Crystal  Space group  Theory  Result
KC2O2N5  P-1  DFT-r2SCAN  ⟨q_Bader⟩(K) 0.89 e; ⟨q_Bader⟩(C) 0.80 e; ⟨q_Bader⟩(O) -0.54 e; ⟨q_Bader⟩(N) -0.28 e
BaCaAs2O7  P-1  DFT-r2SCAN  ⟨q_Bader⟩(Ba) 1.69 e; ⟨q_Bader⟩(Ca) 1.65 e; ⟨q_Bader⟩(As) 2.80 e; ⟨q_Bader⟩(O) -1.28 e
LaZn3Ge  Cmcm  DFT-r2SCAN  ⟨q_Bader⟩(La) 1.48 e; ⟨q_Bader⟩(Zn) -0.20 e; ⟨q_Bader⟩(Ge) -0.88 e
La3Pd20Ge6  Fm-3m  DFT-r2SCAN  ⟨q_Bader⟩(La) 1.63 e; ⟨q_Bader⟩(Pd) -0.36 e; ⟨q_Bader⟩(Ge) 0.39 e
AgCuSb2Se4  C2  r2SCAN+rVV10  ⟨q_Bader⟩(Ag) 0.33 e; ⟨q_Bader⟩(Cu) 0.43 e; ⟨q_Bader⟩(Sb) 0.97 e; ⟨q_Bader⟩(Se) -0.67 e
La3Al4Si4  Immm  DFT-r2SCAN  ⟨q_Bader⟩(La) 1.33 e; ⟨q_Bader⟩(Al) 1.19 e; ⟨q_Bader⟩(Si) -2.18 e
AgIrF7  Pnma  DFT-r2SCAN  ⟨q_Bader⟩(Ag) 1.27 e; ⟨q_Bader⟩(Ir) 2.56 e; ⟨q_Bader⟩(F) -0.55 e
La4MgZn5  P4/mmm  DFT-r2SCAN  ⟨q_Bader⟩(La) 1.10 e; ⟨q_Bader⟩(Mg) 1.39 e; ⟨q_Bader⟩(Zn) -1.16 e